Calculated properties

In experiments on unstrained MgO (Fm-3m), the band gap is 7.7 eV (approximate).
Task: estimate the SCAN+rVV10 result for MgO (P42/mnm) (-1% uniaxial strain along [110]).
Answer: theoretical smallest direct gap 4.130 eV

Task: estimate the PBEsol result for CaSnTi2O6 (Amm2).
Answer: long-wavelength index of refraction (isotropic average) 2.395